DFT results

When TaVS5 (space group I4mm, tetragonal) is calculated with PBE, the formation energy is -0.42 eV/atom. When TlLi2CuS2 (space group P-6m2, hexagonal) is calculated with PBEsol, the formation energy is -0.30 eV/atom. When TiTaSiGe (space group Pmmm, orthorhombic) is calculated with PBEsol (remark: doubtful: it includes the strain energy of another functional's geometry), the formation energy is -0.40 eV/atom. We ran PBE on BaCaLuAsO6 (space group P42/mmc, tetragonal) and found that its formation energy is -2.57 eV/atom.